Simulation summary

tetragonal (P42/nmc) Hf0.5Zr0.5O2 with Al on 6.25% of the cation sites and compensating vacancies on 1.56% of the O sites, clamped to the polar phase's (001) plane at -3% biaxial strain, in its own lowest orientation, one quasi-random Hf15Zr15Al2O63 cell; r2SCAN+rVV10 (remark: the tetragonal cell is distorted, and is tetragonal only on average); mean Born effective charge on Al atoms: 3.23 e; mean Born effective charge on Hf atoms: 5.18 e; mean Born effective charge on Zr atoms: 5.31 e; mean Born effective charge on O atoms: -2.60 e
first intermediate in the aqueous cleavage of the Si-N bond of Si(NHSiH3)2(OH)-NHSiH3 (a cluster model of silicon nitride) by H3PO4 with H3O⁺, 3 further explicit waters, etchant at 1 mol/L, its parts already together, associative path; at this point: adduct; B3LYP-D4/C-PCM; Si–N distance to the leaving group: 1.718 Å
(2×1) reconstruction of clean Si(001), band of the symmetric Ge-Si stretch of SiH2 bonded to two Ge (one mode per cell) at the reacting site after the step SiH2(g) → SiH2* (at the two atoms of one dimer (bare Ge and bare Ge)), cell area 2.4 nm²; r2SCAN+rVV10 (remark: not checked against measurements; this method's intensities are noisy on Si and Ge, and weak ones by twofold or more; the product may have lower forms); IR band intensity per simulation cell (electric field along the surface normal): 0.6 km/mol
bixbyite In2O3 in Ia-3, Cr on In's site, on the 24d site with 6 O neighbours at a mean 2.19 Å; HSE (remark: this charge state isn't settled); shortest Cr–O bond length, q = 0: 2.03 Å; chromium displacement from the lattice site in the 0 charge state: 0.04 Å
borophosphosilicate glass (Si<sub>28</sub>B<sub>6</sub>P<sub>4</sub>O<sub>75</sub>, B:P:Si = 3:2:14), reaction P=O + NH3 → P(NH2)-OH of one molecule with one P=O bond, attack on P at one representative 1.45 Å double bond whose O is attached to 1 P, with P–O distances of 1.45, 1.56, 1.57 and 1.58 Å around the attacked atom; r2SCAN on r2SCAN+rVV10 geometries (remark: not checked against measurements; the glass is a bond-switching model); energy of the pre-reaction complex relative to the gas-phase molecule and the bare glass: -0.19 eV
MoSi<sub>2</sub> in I4/mmm, no. 139, vacancy-mediated Na diffusion, on the Si sublattice, in a pair with one Si vacancy; PBEsol on r2SCAN geometries (remark: not checked against measurements; may not be converged with the cell's size); impurity–vacancy binding energy (positive if attractive): -0.01 eV
Sr in place of Hf paired with a vacancy of O at the 180° domain wall on (100) in polar orthorhombic (Pca21) HfO2, with the tetragonal pattern reversed and the polar layers in register, charge 0, defect at (0, 0, 0) and (0.25, -0.25, 0.25) of the non-polar parent's cell, 3-fold O site, one defect per 51 Å² of wall, wall moving with oxygen crossing the cation plane; LDA on r2SCAN+rVV10 geometries (remark: not checked against measurements; the wall slides freely from some places; the top may be too high, as the path runs back on itself); highest overall energy barrier for domain-wall motion past the defect in the easier direction: 1.326 eV; overall energy barrier for the domain wall to pass the defect, harder direction: 1.351 eV
gaseous AsFBr⁻, singlet, anion of: bromofluoroarsenic; r2SCAN-D4//ωB97X-D3(BJ) (remark: a ground state's spin is unsure); singlet–triplet electronic energy gap (E<sub>T</sub> − E<sub>S</sub>): -0.04 eV
4H-SiC, F–O complex (F<sub>i</sub>–O<sub>i</sub>), minimum-energy configuration at every charge state; r²SCAN (remark: not checked against measurements); Ω<sub>rel</sub> for q = +1 with E<sub>F</sub> at the valence-band maximum: 16.9 Å3; relaxation volume (charge state +1, electron reservoir at the CBM): 17.3 Å3; gradient of formation energy against tensile biaxial strain, (001) plane, charge +1, p-type limit (E<sub>F</sub> at VBM): -452 meV/%; minimum ∂E<sub>form</sub>/∂ε over orientations, uniaxial tension along [100] with lateral relaxation, charge state +1, Fermi level at E<sub>v</sub>: -210 meV/%; maximum strain derivative of the defect formation energy over orientations, uniaxial tension along [100], charge state +1, Fermi level at the VBM: -123 meV/%
gaseous TeCl(OiPr), name: chloro(isopropoxo)tellurium; ωB97X-D3(BJ); zero point energy (ZPE): 2.718 eV
MgO, missing Mg atom, charge +1, spin 3/2, about C2v symmetry, nucleus: O with 5 Mg at 2.12 to 2.23 Å, 2.97 Å from the atom with the most spin; HSE (remark: HSE06, which gave the structure, may spread the hole too far); principal component of A(¹⁷O) with the smallest absolute value: 19.7 MHz; intermediate-magnitude principal value of the ¹⁷O hyperfine tensor: 21.7 MHz; largest-magnitude principal value of the ¹⁷O hyperfine tensor: -86.5 MHz; core contribution to the ¹⁷O Fermi contact term: 30.7 MHz
Mn + Rb system (two neutral atoms in free space), lowest-energy state found, with respect to the isolated atoms; scalar-relativistic r2SCAN (remark: not checked against measurements); interaction energy at a separation of 0.25 Å: 9586.9 eV; interaction energy at a separation of 0.3 Å: 6335.9 eV; interaction energy at a separation of 0.35 Å: 4268.7 eV; interaction energy at a separation of 0.4 Å: 2921.4 eV; interaction energy at a separation of 0.45 Å: 2078.4 eV; interaction energy at a separation of 0.5 Å: 1528.2 eV
HfO2/SiO2 on Si(001) (model 2), Si dangling bond (backed by three Si) (charge 0; spin moment 1 μB; 0.6 Å into the Si from the Si/SiO2 interface at the channel's lower face; nearest its centre are Si at 0.0 Å, Si at 2.3 Å and Si at 2.3 Å) in a stack; PBEsol on HSE06 geometries (remark: atoms' shifts narrowly missed their lab check; one small model of the interface); initial-state Si 2p BE with the defect minus that without it, for one atom 0.0 Å from the defect center: 0.24 eV; initial-state Si 2p core-level shift (CLS) in binding energy due to the defect for a single atom at 2.3 Å from its centre (lower in value of 2 inequivalent sites there): 0.04 eV; initial-state contribution to the defect-induced Si 2p binding-energy shift ΔE<sub>B</sub> of an individual atom 2.3 Å from the defect center (algebraically higher of 2 distinct shifts at that distance): 0.10 eV; initial-state Si 2p BE with the defect minus that without it, for one atom 2.4 Å from the defect center: -0.01 eV; initial-state O 1s BE with the defect minus that without it, for one atom 3.3 Å from the defect center: -0.01 eV; initial-state Si 2p BE with the defect minus that without it, for one atom 3.4 Å from the defect center: 0.05 eV
amorphous indium gallium zinc oxide with an atomic ratio of In:Ga:Zn = 2:1:2, Ga atom (bonded to 4 O; to 5 O without the defect; 3.93 Å from the defect) at an O vacancy (charge 0; the missing O was bonded to 1 In and 2 Ga; nearest metals Ga at 1.2 Å, In at 1.9 Å, Ga at 2.1 Å, Ga at 3.3 Å and Zn at 3.4 Å); HSE06 on r2SCAN geometries (remark: such values missed their lab check; a learned potential made the glass; it may ionize in a larger cell); ⁷¹Ga quadrupole coupling C_Q (eQV_zz/h): 23.2 MHz
F atom loss from gas-phase SiHF<sub>3</sub>⁻ to give SiHF<sub>2</sub>⁻; ωB97M-V//ωB97X-D3(BJ) (remark: not checked against measurements; the ion is at best metastable); dissociation energy at 0 K: 4.44 eV
clean TiN(100), reaction [C6H6N]* + WF6 → F* + [C6H6N]WF5 at a full inhibitor layer of aniline (bound by aniline → C6H6N* + ½ H2; 4.5 per nm²), supercell area 1.78 nm², p<sub>gas</sub> = 10 Pa; transition-state theory on rev-vdW-DF2//r2SCAN+rVV10 (remark: not checked against measurements; from a constrained structure, not a true saddle; other bonds change too; the top may be a constrained point on the way into the layer; with estimated vibrations); decadic logarithm of the rate coefficient in s⁻¹ for reaction out of the adsorbed state at 400 °C: -2.9
amorphous In-Ga-Zn oxide (In:Ga:Zn = 1:3:2), metal with a share of the trapped electrons at interstitial H (charge -1; with two electrons trapped on metals); r²SCAN (remark: such values missed their lab check, which had only other elements; a learned potential made the glass; some sites may ionize in a larger cell; some sites include a lasting rearrangement of the glass; most sites are probably less stable than at charge +1); absolute value of C_Q(¹¹⁵In), averaged over 14 In-occupied sites: 317 MHz; ¹¹⁵In C_Q magnitude (min. of 14 In sites): 186 MHz; unsigned quadrupolar coupling C_Q of the ¹¹⁵In nucleus, greatest value among 14 sites where the species is In: 508 MHz; 1σ scatter of absolute ¹¹⁵In C_Q values over 14 sites occupied by In: 100 MHz; mean absolute ¹¹⁵In NQCC (C_Q) for the 5 sites with 3 O in the first coordination shell: 289 MHz; mean absolute ¹¹⁵In NQCC (C_Q) for the 6 sites with 4 O in the first coordination shell: 353 MHz
Sc + Cs system (two neutral atoms in free space), lowest-energy state found, with respect to the isolated atoms; scalar-relativistic r2SCAN (remark: not checked against measurements); interaction energy at a separation of 0.6 Å: 1073.5 eV; interaction energy at a separation of 0.7 Å: 640.9 eV; interaction energy at a separation of 0.8 Å: 411.2 eV; interaction energy at a separation of 0.9 Å: 276.9 eV; interaction energy at a separation of 1 Å: 189.6 eV; interaction energy at a separation of 1.1 Å: 128.7 eV
freestanding (110)-oriented ZrO<sub>2</sub> thin film 3 cation layers thick, cut from the ferroelectric orthorhombic Pca2_1 phase, bulk P ∥ c, clean slab; r2SCAN+rVV10 (remark: not checked against measurements; the film left that phase as it relaxed, and what it became depends on the search); surface excess energy per unit area relative to the parent crystal, averaged over both sides: 1.785 J/m2; E<sub>rel</sub> (reference: bulk monoclinic P21/c): 1415.0 meV per cation; abs(E<sub>vac</sub>(top face) − E<sub>vac</sub>(bottom face)): 0.00 eV
a (001) superlattice of perovskite SrTiO3 and LaAlO3, 3 and 1 cation planes in turn, stress-free, space group P4bm, pseudocubic axes a ≤ b, single domain at 0 K and fixed strain; GGA-PBEsol (remark: the same calculation in r2SCAN+rVV10 missed its lab check; omits the quantum motion that keeps real SrTiO3 non-polar); mean static relative permittivity: 137; zero-frequency relative permittivity along the layer normal: 41.4; static dielectric constant ε<sub>0</sub> in the a direction: 184; total (electronic + ionic) dielectric constant along b: 184; static relative permittivity along the c axis: 41.4
gaseous dichlorodioxochromium (CrO2Cl2), O atom (bonded to Cr; one of 2 alike), isolated, in vacuum; r2SCAN ΔSCF on r2SCAN+rVV10 geometries; O 1s XPS binding energy on the vacuum scale with single-line experimental calibration: 538.75 eV; oxygen 1s core-electron binding energy shift (ΔCEBE) from O bonded to 2 H in gaseous H<sub>2</sub>O: -1.15 eV; initial-state O 1s chemical shift referenced to O bonded to 2 H atoms in the free H<sub>2</sub>O molecule: 2.21 eV; screening contribution to the O 1s binding energy shift with respect to O bound to 2 H atoms in gaseous H<sub>2</sub>O: -3.36 eV
amorphous indium gallium zinc oxide with an atomic ratio of In:Ga:Zn = 4:2:3, Zn atom (bonded to 4 O; 3.06 Å from the defect) at an O vacancy (charge +2; the missing O was bonded to 3 In; nearest metals In at 2.3 Å, In at 2.4 Å, In at 2.7 Å, Ga at 3.0 Å and Zn at 3.1 Å); HSE06 on r2SCAN geometries (remark: such values missed their lab check; a learned potential made the glass; includes a lasting rearrangement of the glass); ⁶⁷Zn quadrupolar coupling constant C_Q: 23.6 MHz
FSG (SiOF) with 7 at.% F (modeled as Si<sub>36</sub>F<sub>8</sub>O<sub>68</sub>), reaction Si-O + NH3 → Si-NH2 + H-O of one molecule with one Si-O bond, attack on Si bonded to 4 O, cleaving one typical 1.62 Å bond to O that bridges 2 Si at 141°; transition-state theory on r2SCAN+rVV10 (remark: not checked against measurements; the glass is a bond-switching model; may be several orders of magnitude too high; no tunnelling or back reaction); log10 of the reaction rate constant k in s⁻¹ at 25 °C, starting from the molecular precursor state beside the bond: -21.6; log10 per-bond rate (s⁻¹, equilibrated with 1 bar of gas, 25 °C): -21.6
dissociative attachment process e + InHBr → Br + InH⁻ in the gas phase; CCSD(T)//ωB97X-D3(BJ) (remark: not checked against measurements); reaction threshold energy from thermochemistry at 0 K: 1.82 eV